DFT results

DFT-PBEsol gives Th2PO2I (P4mm) a volume of 21 Å³/atom.

rev-vdW-DF2 predicts that AlB3P4 (Pmm2) (at 1.5 GPa) (remark: doubtful: the gap is so narrow that the bands may be crossed or inverted) has a calculated band gap of 0.1 eV.

DFT-PBE gives ordered Ge0.5Si0.5O2 (Cc) (+0.8% biaxial strain parallel to (001)) a volume of 16 Å³/atom.

GLLB-SC predicts that ScTaCl8 (scandium tantalum chloride) (P2) has an effective mass of electrons of 3.25 m_e.

MACE-MPA-0 (machine-learned potential) gives tetragonal LaC2 (I4/mmm) (+0.8% uniaxial strain along [001]) a ΔE vs. the undeformed cell of 1.153 meV per atom and a σ_uniaxial (tensile > 0) of 2.661 GPa.

DFT-PBE predicts that GeHfO4 (P-3m1) (at 2 GPa) has a length of lattice vector c of 10.26 angstrom, a mass density of 3.438 g cm⁻³ and a ⟨d_NN⟩ (Hf site, 4-fold coordination) of 1.925 angstrom.

DFT-PBEsol predicts that intermetallic MnCoPdNi (Pmmm) has a length of lattice vector a of 3.602 angstrom, a unit-cell parameter b of 3.616 angstrom, a length of lattice vector c of 3.675 angstrom, a mass density of 9.678 g cm⁻³, a mean nearest-neighbor separation of 2.552 angstrom and a shortest Co–neighbor distance in the first coordination shell of 2.552 angstrom.

PET-OMat-S (machine-learned potential) gives ScVAs2 (R-3m) (+1.6% biaxial strain in the (0001) plane) a ΔE vs. the undeformed cell of 3.109 meV per atom and an average in-plane stress (tensile positive) of 1.666 GPa.